Computed values

r2SCAN predicts that Au6Zn8Ge (R-3) has a nearest neighbours (Au–Zn) of 2.55 Å and a nearest neighbours (Au–Ge) of 2.67 Å.
r2SCAN predicts that Mo3Zn2N (P4132) has an interband ε2 (3 eV) of 18 and an interband ε2 (5 eV) of 9.3.
r2SCAN+rVV10 shifted to the HSE06 gap predicts that Mo1 O6 Po1 Zn1 (P2<sub>1</sub>2<sub>1</sub>2, orthorhombic) has an onset of direct absorption at 1 per μm of 4.21 eV, a computed onset above band gap of 0.17 eV, an onset of direct absorption at 10 per μm of 4.56 eV, a direct absorption at 589 nm of 0.00 per μm and an efficiency of an ideal solar cell 0.5 μm thick by direct absorption of 0.0 %.
r2SCAN gives Ir2 Ni15 Y2 (R-3m, rhombohedral) a mean Bader charge (Y) of 1.77 e, a mean Bader charge (Ni) of -0.16 e and a mean Bader charge (Ir) of -0.59 e.